crystal; system; functional; minimum V–O interatomic distance in charge state -1 [angstrom]; displacement of V from the lattice site in charge state -1 [angstrom]
bixbyite dysprosium sesquioxide; vanadium atom occupying a Dy lattice site, on the 24d site with 6 O neighbours at a mean 2.28 Å; HSE; 2.20; 0.05